Calculated properties

Ba₃Rh₂CuAs₃ (space group P-62m); r²SCAN; energy of formation: -0.9 eV per atom